Simulation summary

Formula & Symmetry & Theory & Remark & Highest phonon wavenumber at q = 0 (without LO–TO splitting) [1/cm] \\
\hline
In6Au2CuPd3 & R-3 & SevenNet-l3i5 (machine-learned potential) & without LO-TO splitting & 177 \\